First-principles data

According to r2SCAN, orthorhombic Hf$_2$ScKO$_6$ (Amm2, orthorhombic) (at 10 GPa) has a volume of 12.9 Å³/atom.

At the HSE06@PBE level, a sheet of SnTe (+0.75% uniaxial strain in its plane, at right angles to a shortest lattice vector) (remark: doubtful: the k-points may have missed a band edge, or a crossing of bands) shows an ionization energy of 4.03 eV.

At the r2SCAN level, Cd3SeTe2 (Imm2) (+0.75% biaxial strain in the (010) plane) shows a hole mass (harmonic mean over directions) of 0.218 m_e, an energy relative to the unstrained cell of 0.637 meV/atom and a mean in-plane stress, positive in tension of 0.519 GPa.

According to PBE, monoclinic Ag$_2$KCs$_3$Sb$_2$ (Pm, monoclinic) (-1.5% biaxial strain in the (001) plane) has a longest distance from Cs to its first shell of neighbours of 5.006 Å and a strain normal to the (001) plane of 2.060 %.

According to LAK, trigonal GaB$_5$N$_5$As (P3m1, trigonal) has a density of states within about 0.4 eV of the Fermi level of 0.280 states/eV per atom.

According to rVV10, AlBNSb (P-6m2) (on the lattice of AlBNAs) (remark: doubtful: it relaxed to a cell whose proportions differ from the given one's by over 8%) has an elastic constant C11 of 471.9 GPa, an elastic constant C12 of 297.1 GPa, an elastic constant C13 of 20.71 GPa, an elastic constant C33 of 27.17 GPa and an elastic constant C44 of -8.81 GPa.

According to PBEsol, orthorhombic Sn$_2$Au$_2$CuMn$_3$ (Amm2, orthorhombic) has a density of states within about 0.2 eV of the Fermi level of 0.749 states/eV per atom, a spin polarisation near the Fermi level of -35.02 % and a largest spin moment on one atom of 3.246 μB.

At the PET-OMat-S (machine-learned potential) level, fcc CrH$_2$ (remark: not the ground state) shows a bulk modulus of 158 GPa.

According to r2SCAN, orthorhombic VTi$_3$Si$_2$Ge$_2$ (Pmmm, orthorhombic) (+1.6% biaxial strain in the (001) plane) has a longest distance from V to its first shell of neighbours of 2.897 Å.

At the PBE level, orthorhombic CoRuV$_2$Si$_2$ (Pmn2$_1$, orthorhombic) (+2.4% shear strain between [010] and [001]) shows a density of states within about 0.4 eV of the Fermi level of 0.923 states/eV per atom, an energy relative to the unstrained cell of 2.330 meV/atom and a shear stress of 2.421 GPa.

According to HSE06@PBE, GaB5N4P2 (Amm2) has a computed smallest direct gap of 1.288 eV.

At the PBEsol+D3(BJ) level, orthorhombic Al$_2$LuLaO$_6$ (Imm2, orthorhombic) (remark: doubtful: it includes the strain energy of another functional's geometry) shows an energy of formation of -3.41 eV/atom.

According to PET-OMAD-S (machine-learned potential), Ti4InAlN2 (P-6m2) (+1.2% biaxial strain in the (11-20) plane) has a volume of 13.7 Å³/atom.

At the PBE level, rock-salt ScAs (Fm-3m, cubic) shows a density of states within about 0.2 eV of the Fermi level of 0.135 states/eV per atom, a shear modulus (Hill average) of 52.66 GPa, a Young's modulus (Hill average) of 131.2 GPa, an elastic constant C11 of 192.4 GPa, an elastic constant C12 of 33.06 GPa and an elastic constant C44 of 39.67 GPa.

According to r2SCAN, monoclinic Sn$_4$CuAu$_3$ (P2/m, monoclinic) has an energy of formation of -0.10 eV/atom.

According to LAK, cubic NiGe (F-43m, cubic) (remark: doubtful: it includes the strain energy of another functional's geometry) has an energy of formation of 0.43 eV/atom.